a-Ge0.05Si0.15Te0.45Se0.35 by r2SCAN with HSE06's shift (remark: a learned potential made the glass; this method failed a lab check: Tauc gap, between like materials) → computed optical band gap Eg from the Tauc plot 1.02 eV
a-Ti0.6Nb0.23La0.17O2.03 by r2SCAN+rVV10 (remark: a learned potential made the glass) → gravimetric density 4.692 g cm⁻³, modulus of elasticity 104 GPa, average number of nearest neighbors per cation 6.08, avg. bond length 2.081 Å, formation energy -3.30 eV/atom
a-B–C (40 at.% B and 60 at.% C, 2.718 g/cm3) by r2SCAN+rVV10 (remark: a learned potential made the glass) → modulus of elasticity 440 GPa, mean coordination number 3.97, avg. bond length 1.592 Å, formation energy 0.428 eV/atom, hydrostatic pressure P 8.6 GPa
amorphous hafnium lutetium oxynitride (Lu/(Hf+Lu) = 0.19, N/(N+O) = 0.5) by r2SCAN+rVV10 (remark: a learned potential made the glass) → gravimetric density 9.769 g cm⁻³, modulus of elasticity 148 GPa, average number of nearest neighbors per cation 5.75, avg. bond length 2.157 Å, formation energy -2.69 eV/atom
amorphous silicon boron oxynitride (B/(Si+B) = 0.05, N/(N+O) = 0.62) by r2SCAN+rVV10 (remark: a learned potential made the glass) → gravimetric density 2.781 g cm⁻³, modulus of elasticity 181 GPa, average number of nearest neighbors per cation 3.95, avg. bond length 1.695 Å, formation energy -1.68 eV/atom
a-Si0.51B0.27Na0.22O1.53 by r2SCAN meta-GGA (remark: a learned potential made the glass) → DC dielectric constant 4.81
a-Si0.31Se0.26S0.43 by r2SCAN+rVV10 (remark: a learned potential made the glass) → gravimetric density 2.437 g cm⁻³, modulus of elasticity 13.7 GPa, mean coordination number 2.62, avg. bond length 2.193 Å, formation energy -0.503 eV/atom
a-As–Se (20 at.% As and 80 at.% Se) by r2SCAN with HSE06's shift (remark: a learned potential made the glass; this method failed a lab check: Tauc gap, between like materials) → computed optical band gap Eg from the Tauc plot 1.52 eV
a-Sn0.09Ge0.11Te0.39S0.41 by r2SCAN with HSE06's shift (remark: a learned potential made the glass) → n at 1550 nm 3.323
amorphous Hf83Lu12Al5 oxynitride with 50% N by r2SCAN with HSE06's shift (remark: a learned potential made the glass) → computed optical band gap Eg from the Tauc plot 3.41 eV, n at 633 nm 2.425
a-Si0.68P0.19Zr0.13O2.1 by r2SCAN+rVV10 (remark: a learned potential made the glass) → gravimetric density 2.582 g cm⁻³, modulus of elasticity 67.1 GPa, average number of nearest neighbors per cation 4.19, avg. bond length 1.675 Å, formation energy -2.92 eV/atom
a-B0.3Y0.26Zr0.24Si0.2O1.72 by r2SCAN with HSE06's shift (remark: a learned potential made the glass) → computed optical band gap Eg from the Tauc plot 5.67 eV, n at 633 nm 1.827
amorphous Si62B38 oxide by r2SCAN+rVV10 (remark: a learned potential made the glass) → gravimetric density 2.091 g cm⁻³, modulus of elasticity 46.2 GPa, average number of nearest neighbors per cation 3.61, avg. bond length 1.539 Å, formation energy -2.82 eV/atom
a-Al0.75La0.2Si0.05O1.53 by r2SCAN meta-GGA (remark: a learned potential made the glass) → formation energy -3.253 eV/atom
a-Zn0.52In0.48Ox by r2SCAN+rVV10 (remark: a learned potential made the glass) → gravimetric density 6.423 g cm⁻³, modulus of elasticity 108 GPa, average number of nearest neighbors per cation 4.89, avg. bond length 2.085 Å, formation energy -1.66 eV/atom
a-Ge–S (50 at.% Ge and 50 at.% S) by r2SCAN with HSE06's shift (remark: a learned potential made the glass) → n at 1550 nm 3.261
Ca–La metallic glass (50 at.% Ca and 50 at.% La) by r2SCAN meta-GGA (remark: a learned potential made the glass) → gravimetric density 3.710 g cm⁻³, mean coordination number 12.3, avg. bond length 3.854 Å, formation energy 0.108 eV/atom
amorphous Zn69W19Ge12 oxide by r2SCAN with HSE06's shift (remark: a learned potential made the glass) → computed optical band gap Eg from the Tauc plot 3.71 eV, n at 633 nm 1.952
W0.5Co0.12B0.38 metallic glass by r2SCAN meta-GGA (remark: a learned potential made the glass) → gravimetric density 14.84 g cm⁻³, mean coordination number 11.4, avg. bond length 2.534 Å, formation energy 0.0149 eV/atom
a-Ge0.38Sb0.32Te0.18Se0.12 by r2SCAN with HSE06's shift (remark: a learned potential made the glass) → n at 1550 nm 5.131
a-N-H-B-Si (30 at.% H, 17 at.% B and 15 at.% Si, balance N, 1.950 g/cm3) by r2SCAN+rVV10 (remark: a learned potential made the glass) → modulus of elasticity 84.3 GPa, avg. bond length 1.607 Å, formation energy -0.774 eV/atom, hydrostatic pressure P -0.49 GPa
amorphous lanthanum zirconium oxynitride (Zr/(La+Zr) = 0.26, N/(N+O) = 0.15) by r2SCAN meta-GGA (remark: a learned potential made the glass) → DC dielectric constant 25.9
a-Sb0.5Se0.45S0.05 by r2SCAN meta-GGA (remark: a learned potential made the glass) → DC dielectric constant 30.3
a-Ti0.75Ba0.25O1.75 by r2SCAN+rVV10 (remark: a learned potential made the glass) → gravimetric density 4.395 g cm⁻³, modulus of elasticity 88.4 GPa, average number of nearest neighbors per cation 6.24, avg. bond length 2.242 Å, formation energy -3.37 eV/atom
a-Ti0.83Al0.17O1.92 by r2SCAN meta-GGA (remark: a learned potential made the glass) → DC dielectric constant 25.2
Fe–Co–B metallic glass (50 at.% Fe, 40 at.% Co and 10 at.% B) by r2SCAN meta-GGA (remark: a learned potential made the glass) → gravimetric density 7.961 g cm⁻³, mean coordination number 12.6, avg. bond length 2.504 Å, formation energy 0.0471 eV/atom
a-Ge0.19Te0.36Se0.45 by r2SCAN with HSE06's shift (remark: a learned potential made the glass) → n at 1550 nm 3.140
amorphous silicon aluminum oxynitride (Al/(Si+Al) = 0.09, N/(N+O) = 0.28) by r2SCAN+rVV10 (remark: a learned potential made the glass) → gravimetric density 2.649 g cm⁻³, modulus of elasticity 126 GPa, average number of nearest neighbors per cation 4.02, avg. bond length 1.678 Å, formation energy -2.35 eV/atom
a-Ge0.11Sb0.29Se0.6 by r2SCAN meta-GGA (remark: a learned potential made the glass) → DC dielectric constant 18.8
a-Sb0.6P0.1Te0.09S0.21 by r2SCAN with HSE06's shift (remark: a learned potential made the glass; this method failed a lab check: Tauc gap, between like materials) → computed optical band gap Eg from the Tauc plot 0.375 eV
a-Ge0.18Te0.82 by r2SCAN with HSE06's shift (remark: a learned potential made the glass; this method failed a lab check: Tauc gap, between like materials) → computed optical band gap Eg from the Tauc plot 0.605 eV
a-Si0.57K0.3B0.13O1.48 by r2SCAN meta-GGA (remark: a learned potential made the glass) → DC dielectric constant 5.49